monoclinic CsTiTe2 (C2/c), (0 0 1) surface plane, 5.9-Å-thick slab
functional: PBEsol+DMFT
largest lasting moment of a d shell in the paramagnet: 1.088 μB
largest instantaneous moment of a d shell: 1.650 μB

La4Cu4AsP3 (Imm2)
functional: r2SCAN
mean distance from As to its 3 nearest neighbours: 2.392 Å

orthorhombic lanthanum orthoferrite (Imma), S-on-O substitution (5-fold site), 4.17% S-doped
functional: r2SCAN+rVV10
remark: doubtful: the run may have ended in a false, metastable or unconverged electronic or spin state
density of states within about 0.4 eV of the Fermi level: 0.284 states/eV per atom
spin polarisation near the Fermi level: -42.70 %
net spin moment of the cell: 36.54 μB
largest spin moment on one atom: 3.909 μB

monoclinic Ti6As2O (C2/m)
functional: HSE06
remark: doubtful: it includes the strain energy of another functional's geometry
formation energy: -1.24 eV per atom